DFT results

formula, symmetry, functional, remark, result
ScHf7, Immm, DFT (r2SCAN), -, N(EF) 0.44 per eV per atom
Cs2Li2UTe4, C2/m, r2SCAN+rVV10, -, absolute value of eQV_zz/h at the lithium nucleus 0.034 MHz; maximum lithium nuclear quadrupole resonance (NQR) frequency 0.018 MHz
ScNi3Si2, P6/mmm, DFT (r2SCAN), -, reflectance at 450 nm 43 %; reflectance at 550 nm 43 %; reflectance at 633 nm 44 %; reflectance at 650 nm 45 %
double perovskite Eu2HoTaO6, -, DFT (r2SCAN), 4f levels left out; 4f moments left out, slope of Eg versus pressure -0.8 meV/GPa; theoretical hydrostatic deformation potential of the gap (dE_g/dlnV) 0.13 eV; theoretical direct-gap volume deformation potential aV 0.04 eV; d(log moment)/d(log volume) 0.05; hydrostatic bulk modulus 156 GPa
LiHgVO4, P-421m, r2SCAN+rVV10, -, energy separation ΔE to the next valence band 0.00 eV
Na2CuP2O7, P21/c, DFT (r2SCAN), -, energy above the ground-state hull 6 meV/atom; atomization energy per atom 4.89 eV atom⁻¹; mass density 3.13 g/cm3
BaAuF4, I4/mcm, DFT (r2SCAN), -, atomic volume 18.1 Å^3/atom
Ba5Ag2Au5, C2/m, DFT (r2SCAN), -, Vzz(Ag) 10.4 ×10²¹ V/m²; quadrupole asymmetry parameter for silver 0.15